Calculated properties

## Fe2Pt in P-3m1, under 20 GPa
r²SCAN results
calculated band gap: 0.00 eV